Simulation summary

BLYP predicts that BaAlGeH (#156) (-1% biaxial strain in the (0001) plane) has an E_strain of 1.663 meV per atom and an avg. in-plane stress (+ = tension) of -1.221 GPa.

MACE-MPA-0 (machine-learned potential) gives beta-brass (CuZn) (#221) (+1% biaxial strain in the (111) plane) an E_strain of 1.981 meV per atom and an avg. in-plane stress (+ = tension) of 2.395 GPa.

DFT (PBEsol) predicts that Mg3Sb2 (P-3m1) (+1% uniaxial strain along [11-20]) has an E_strain of 0.394 meV per atom and a longitudinal stress in uniaxial tension (+) or compression (−) of 0.490 GPa.

DFT (r2SCAN) predicts that antifluorite Na2Se (Fm-3m) (+1% biaxial strain in the (111) plane) has an E_strain of 0.288 meV per atom and an avg. in-plane stress (+ = tension) of 0.404 GPa.

bond-order (force field) gives ZnTe (F-43m) (+1% uniaxial strain along [111]) an E_strain of 0.582 meV per atom and a longitudinal stress in uniaxial tension (+) or compression (−) of 0.685 GPa.

SevenNet-l3i5 (machine-learned potential) predicts that zinc blende ZnS (#216) (+2.4% biaxial strain in the (001) plane, other dimensions held) has an E_strain of 10.47 meV per atom and an avg. in-plane stress (+ = tension) of 3.288 GPa.

DFT (PBEsol) predicts that half-Heusler YNiSb (+3% uniaxial strain along [001]) has an E_strain of 9.915 meV per atom and a longitudinal stress in uniaxial tension (+) or compression (−) of 5.088 GPa.

GFN1-xTB (tight binding) gives zinc blende boron phosphide (-0.5% uniaxial strain along [110]) an E_strain of 0.304 meV per atom and a longitudinal stress in uniaxial tension (+) or compression (−) of -1.655 GPa.

PET-OMat-S (machine-learned potential) predicts that layered LCO (+1.2% biaxial strain in the (0001) plane) has an E_strain of 2.704 meV per atom and an avg. in-plane stress (+ = tension) of 4.400 GPa.

DFT (PBEsol) predicts that AlB2N3 (I-4m2) (+1.6% biaxial strain in the (001) plane, other dimensions held) has an E_strain of 7.851 meV per atom and an avg. in-plane stress (+ = tension) of 10.64 GPa.

PBE+rVV10L gives rock salt calcium telluride (#225) (-3% biaxial strain in the (111) plane, other dimensions held) an E_strain of 17.46 meV per atom and an avg. in-plane stress (+ = tension) of -3.093 GPa.

DFT (PBEsol) gives rock salt lithium chloride (+1.2% biaxial strain in the (001) plane) an E_strain of 0.797 meV per atom and an avg. in-plane stress (+ = tension) of 0.791 GPa.

DFT (PBEsol) predicts that Sc2InN3 (I4/mmm) (+1.5% biaxial strain in the (001) plane, other dimensions held) has an E_strain of 7.153 meV per atom and an avg. in-plane stress (+ = tension) of 6.563 GPa.

PBEsol+U predicts that BeZn2S2Se (#156) (+3% biaxial strain in the (0001) plane) has an E_strain of 13.74 meV per atom and an avg. in-plane stress (+ = tension) of 4.056 GPa.

PET-MAD-S 1.6 (machine-learned potential) predicts that GaAlN2 (R3m) (-0.8% biaxial strain in the (0001) plane) has an E_strain of 2.083 meV per atom and an avg. in-plane stress (+ = tension) of -3.913 GPa.

PET-OMat-S (machine-learned potential) predicts that perovskite cesium cadmium fluoride (+2% biaxial strain in the (001) plane, other dimensions held) has an E_strain of 5.524 meV per atom and an avg. in-plane stress (+ = tension) of 2.188 GPa.

PET-MAD-S 1.6 (machine-learned potential) predicts that w-aluminum nitride (-0.75% uniaxial strain along [11-20]) has an E_strain of 0.587 meV per atom and a longitudinal stress in uniaxial tension (+) or compression (−) of -2.477 GPa.

DFT (PBEsol) gives InAl2P2As (I-4m2) (-1.5% biaxial strain in the (001) plane) an E_strain of 3.551 meV per atom and an avg. in-plane stress (+ = tension) of -1.679 GPa.

DFT (r2SCAN) gives antifluorite Rb2Se (Fm-3m) (-2.25% biaxial strain in the (001) plane) an E_strain of 3.969 meV per atom and an avg. in-plane stress (+ = tension) of -0.644 GPa.

EAM (force field) predicts that B2 CoAl (Pm-3m) (+2% uniaxial strain along [001], other dimensions held) has an E_strain of 3.498 meV per atom and a longitudinal stress in uniaxial tension (+) or compression (−) of 5.143 GPa.

CHGNet 0.3.0 (machine-learned potential) gives ordered In0.5Al0.5N (#156) (-3.6% biaxial strain in the (10-10) plane, other dimensions held) an E_strain of 41.52 meV per atom and an avg. in-plane stress (+ = tension) of -15.05 GPa.

DFT (PBE) gives rhombohedral antimony (#166) (+2% biaxial strain in the (0001) plane) an E_strain of 7.303 meV per atom and an avg. in-plane stress (+ = tension) of 1.743 GPa.

PW91 predicts that wurtzite zinc oxide (#186) (-1.5% biaxial strain in the (0001) plane, other dimensions held) has an E_strain of 5.940 meV per atom and an avg. in-plane stress (+ = tension) of -4.799 GPa.

DFT (PBE) gives LaAuGe (#186) (+0.75% biaxial strain in the (0001) plane) an E_strain of 1.359 meV per atom and an avg. in-plane stress (+ = tension) of 1.209 GPa.